Calculated properties

- LiF(110) with a V(110) overlayer: r2SCAN+rVV10 with HSE06 band edges n-type barrier height 4.79 eV
- Au(111)/BAs(111)A Schottky contact, fit 3: r2SCAN+rVV10 with HSE06 band edges (remark: this method failed a lab check: a barrier's change between two metals on one substrate) n-type barrier height 1.32 eV, p-type barrier height 0.437 eV
- P63/mmc Ti(0001) on Cmce Bi2TeO6(111): r2SCAN+rVV10 with HSE06 band edges (remark: this method failed a lab check: a barrier's change between two metals on one substrate) n-type barrier height 0.0765 eV, p-type barrier height 2.89 eV
- 1L GeSe/TaC(100): r2SCAN+rVV10 with HSE06 band edges (remark: this method failed a lab check: a barrier's change between two contacts, against spectra) n-type barrier height 0.450 eV, p-type barrier height 1.42 eV
- 1L Sb₂Te₃/NiTe₂: r2SCAN+rVV10 with HSE06 band edges (remark: this method failed a lab check: a barrier's change between two contacts, against spectra) n-type barrier height 0.0687 eV, p-type barrier height 0.665 eV
- amorphous Al0.5Zn0.5O0.76N0.33 on GaN: r2SCAN with hybrid band edges (remark: a learned potential made the glass; this method failed a lab check: barrier for electrons) conduction band offset (CBO, Al₀.₅Zn₀.₅O₀.₇₆N₀.₃₃ relative to GaN) 0.739 eV
- Fm-3m Ag(111) on F-43m ZnS(111)A: r2SCAN+rVV10 with HSE06 band edges (remark: this method failed a lab check: a barrier's change between two metals on one substrate) n-type barrier height 1.49 eV, p-type barrier height 1.92 eV; vs observed: Ag on ZnS: Schottky barrier for electrons 1.65 eV (300 K)
- ZrO2-terminated BaZrO₃(001) with a TiN(001) overlayer: r2SCAN+rVV10 with HSE06 band edges n-type barrier height 0.926 eV